{"compound": "a shorted capacitor of wurtzite Ga0.67Sc0.33N (0001) between C-ended TaC(111) electrodes", "system": "8 cation planes thick, ordered alloy with zigzag chains of the rarer cation, rock-salt TaC strained to fit the film, abrupt single-domain model, planes counted from the interface that the polarization points away from", "method": "r²SCAN+rVV10", "remark": "not checked against measurements", "mean cation Bader charge q_Bader in cation plane 7 [e]": 1.69, "mean cation Bader charge q_Bader in cation plane 8 [e]": 1.66}